DFT results

compound	symmetry	system	functional	remark	formation energy [eV]
Al3NbNi2	P4/mmm	neutral aluminum-site vacancy (V_Al) (8-fold site), 24-atom cell, from the pure elements	r2SCAN meta-GGA	-	3.02
Zr3Co8Zn	Cm	neutral Zr vacancy (next to 12 Co and 4 Zr), 36-atom cell, from the pure elements	r2SCAN meta-GGA	-	2.05
ordered Hg0.25Zn0.75Se0.25Te0.75	Amm2	neutral zinc-site vacancy (V_Zn) (next to 2 Se and 2 Te), 32-atom cell, from the pure elements	DFT (PBEsol)	-	1.61
Pb5S4Te	Immm	neutral S vacancy (site 2 of 2), 30-atom cell, from the pure elements	r2SCAN meta-GGA	-	2.51
KTaO3	Cmmm	neutral O vacancy (site 3 of 3), 30-atom cell, from the pure elements	r2SCAN meta-GGA	-	6.66
Sn2Ta	P3112	neutral oxygen in an interstitial position (O_i), 27-atom cell, Ta-rich	MACE-MPA-0 (machine-learned potential)	-	-1.83
KLaGeS4	P21	neutral Ge-on-S antisite (site 4 of 4), 28-atom cell, from the pure elements	DFT-LDA	doubtful: it includes the strain energy of another functional's geometry	3.84
Ag3AsO4	P-1	neutral oxygen-site vacancy (V_O) (site 3 of 4), 32-atom cell, from the pure elements	r2SCAN meta-GGA	-	1.82
AgAu2Te4	C2/c	neutral silver-site vacancy (V_Ag), 28-atom cell, from the pure elements	optPBE-vdW	doubtful: it includes the strain energy of another functional's geometry	0.60
Al5As6In	R3	neutral arsenic-site vacancy (V_As) (site 3 of 4), 24-atom cell, from the pure elements	HSE06 hybrid DFT	doubtful: it includes the strain energy of another functional's geometry	4.81
ordered MoS1.75Te0.25	P3m1	neutral molybdenum-site vacancy (V_Mo) (site 4 of 4), 36-atom cell, from the pure elements	rVV10	-	3.17
Ag2SnSe3	Fdd2	neutral Ag vacancy (site 2 of 3), 24-atom cell, from the pure elements	DFT (PBEsol)	-	0.59
C5Nb2Ti2W	R3m	neutral carbon-site vacancy (V_C) (next to 3 Nb and 3 Ti), 40-atom cell, from the pure elements	r²SCAN+SOC	doubtful: it includes the strain energy of another functional's geometry	0.84
BiLi2SbTe4	P2/m	neutral antimony-on-tellurium antisite (Sb_Te) (next to 2 Bi, 3 Li and 1 Sb), 32-atom cell, from the pure elements	r²SCAN+D3(BJ)-ATM	doubtful: it includes the strain energy of another functional's geometry	1.28
Ca4MgSe5	R-3m	neutral magnesium-on-calcium antisite (Mg_Ca) (site 2 of 2), 30-atom cell, from the pure elements	r²SCAN+D3(BJ)	-	1.94
CdHg3Te7Zn3	R3m	neutral mercury-site vacancy (V_Hg) (site 3 of 3), 42-atom cell, from the pure elements	r²SCAN+SOC	doubtful: it includes the strain energy of another functional's geometry	1.34